Calculations on Sc2AsS (Pnma, orthorhombic) with r²SCAN yield a magnetic moment of 0.00 μB/atom.